First-principles data

Crystal, Space group, Functional, Remark, Lowest ω_opt(Γ) (< 0 if imaginary) [cm^-1]
MnIrRhSn, Pmmm, DFT (LDA), not the ground state, 112.4